Calculated properties

According to DFT-HSE06, AlLiSiS4 (I-4) has a calculated direct gap E_g^dir of 4.61 eV. According to DFT-r2SCAN, IrOs3Si4 (R3) has a shear modulus G of 36 GPa and a Young's modulus of 101 GPa. At the a learned potential, on a structure that the potential relaxed and DFT didn't level, AlIr4Ta3 (I4/mmm) shows a V_MLIP (MLIP-relaxed geometry, not DFT-relaxed) of 15.33 Å^3/atom, a MLFF formation energy E_form of the MLFF-optimised structure without DFT re-optimisation of -0.618 eV/atom and a MLIP energy above competing phases (MLIP-relaxed structure, no DFT relaxation) of 116 meV atom⁻¹. According to TASK, ordered CdSn0.5Si0.5As2 (I-4) has a calculated TASK lowest direct band gap minus fundamental band gap of 0.00 eV. According to r2SCAN+rVV10, PbSe4 (P1) has an E_form of -0.2 eV/atom. According to DFT-r2SCAN, DyMg2Zn (F-43m) has a r2SCAN full-QHA average linear CTE at 300 K of 18.4 ppm/K, a fraction of the positive contribution to thermal expansion canceled by modes with negative Grüneisen parameters at 300 K (r2SCAN) of 0.00 % and a tensile modulus × squared mean CLTE (300 K, r2SCAN) of 24.1 J/(m³ K²). According to r2SCAN, quasi-harmonic to first order, Ta3YO9 (P21/m) has an average linear CTE at 300 K (r2SCAN) of 6.2 ppm/K, a linear thermal expansivity α averaged from 300 K to 1000 K using the r2SCAN meta-GGA of 7.4 ppm/K, an average Grüneisen parameter at 300 K (r2SCAN) of 1.08 and a r2SCAN thermal pressure coefficient at 300 K of 2.72 MPa/K. At the r2SCAN+rVV10 level, AgCuAsP3 (P-1) shows an E_form of -0.1 eV/atom.